{"compound": "Ge10Ir4Tm5", "space_group": "#127", "method": "r²SCAN", "nearest neighbours (Ge–Ge) [Å]": 2.44, "nearest neighbours (Ir–Ge) [Å]": 2.44, "nearest neighbours (Tm–Ge) [Å]": 2.88}
{"compound": "Br8NaSc3", "space_group": "#36", "method": "r2SCAN+rVV10", "nearest neighbours (Sc–Br) [Å]": 2.67, "nearest neighbours (Na–Br) [Å]": 2.83}
{"compound": "C15Dy12Re5", "space_group": "#189", "method": "r²SCAN", "nearest neighbours (C–C) [Å]": 1.35, "nearest neighbours (Re–C) [Å]": 1.89, "nearest neighbours (Dy–C) [Å]": 2.34}
{"compound": "ordered BaPt3Sb0.5P0.5", "space_group": "#12", "method": "r²SCAN", "nearest neighbours (Pt–P) [Å]": 2.35, "nearest neighbours (Pt–Sb) [Å]": 2.65, "nearest neighbours (Ba–Pt) [Å]": 3.18}
{"compound": "AcO9V3", "space_group": "#20", "method": "r²SCAN", "nearest neighbours (V–O) [Å]": 1.64, "nearest neighbours (Ac–O) [Å]": 2.55}
{"compound": "InPPt4", "space_group": "#123", "method": "r²SCAN", "nearest neighbours (Pt–P) [Å]": 2.43, "nearest neighbours (Pt–In) [Å]": 2.79}
{"compound": "AuPd2Zn3", "space_group": "#123", "method": "r²SCAN", "nearest neighbours (Pd–Zn) [Å]": 2.63, "nearest neighbours (Au–Zn) [Å]": 2.75}
{"compound": "Ir3RhSn4Sr2", "space_group": "#115", "method": "r²SCAN", "nearest neighbours (Ir–Sn) [Å]": 2.64, "nearest neighbours (Rh–Sn) [Å]": 2.64, "nearest neighbours (Sr–Sn) [Å]": 3.45}